Compound & Symmetry & Case & Functional & Result \\
\hline
PtGe64 & R-3m & dilute Ga solute & DFT-r2SCAN & heat of solution of Ga -0.28 eV; heat of solution of Ga at saturation 0.15 eV; change of volume by one atom of Ga 0.2 Å³ \\
SnHf$_2$N MAX phase & P6$_3$/mmc & isolated Ga solute atom & DFT-r2SCAN & heat of solution of Ga -0.60 eV; heat of solution of Ga at saturation 0.24 eV; change of volume by one atom of Ga -5.5 Å³ \\
Ti$_6$CN$_2$ & P4$_2$/mnm & isolated Ga solute atom & DFT-r2SCAN & heat of solution of Ga 2.07 eV; heat of solution of Ga at saturation 3.57 eV; change of volume by one atom of Ga 17.1 Å³ \\
Co$_4$MnGe$_6$ & I$\bar{4}$2m & isolated Ga solute atom & DFT-r2SCAN & heat of solution of Ga -0.37 eV; heat of solution of Ga at saturation -0.16 eV; change of volume by one atom of Ga -0.1 Å³ \\
B20 CoSi & P213 & dilute Ga solute & DFT (LDA) & heat of solution of Ga -0.41 eV; heat of solution of Ga at saturation 0.12 eV; change of volume by one atom of Ga 2.6 Å³ \\
HfGe & Pnma & isolated Ga solute atom & DFT-r2SCAN & heat of solution of Ga -0.17 eV; heat of solution of Ga at saturation 0.13 eV; change of volume by one atom of Ga 0.0 Å³ \\
Ni$_3$CoSi$_4$ & Pm & isolated Ga solute atom & DFT-r2SCAN & heat of solution of Ga 0.07 eV; heat of solution of Ga at saturation 0.36 eV; change of volume by one atom of Ga 2.2 Å³ \\
Ni$_2$LaGe$_3$ & I4/mmm & isolated Ga solute atom & DFT-r2SCAN & heat of solution of Ga -0.56 eV; heat of solution of Ga at saturation -0.20 eV; change of volume by one atom of Ga 5.9 Å³; excess of the heat at saturation over that from the element 0.36 eV \\
MnGe2 & I4/mcm & dilute Ga solute & DFT-r2SCAN & heat of solution of Ga -0.14 eV; heat of solution of Ga at saturation 0.02 eV; change of volume by one atom of Ga 1.0 Å³; excess of the heat at saturation over that from the element 0.16 eV \\
Ir$_3$Si$_2$ & P$\bar{3}$m1 & isolated Ga solute atom & DFT-r2SCAN & heat of solution of Ga -0.65 eV; heat of solution of Ga at saturation 0.22 eV; change of volume by one atom of Ga 2.5 Å³ \\
alpha-MoGe$_2$ & - & isolated Ga solute atom & DFT-r2SCAN & heat of solution of Ga -0.02 eV; heat of solution of Ga at saturation 0.18 eV; change of volume by one atom of Ga 0.0 Å³; excess of the heat at saturation over that from the element 0.19 eV \\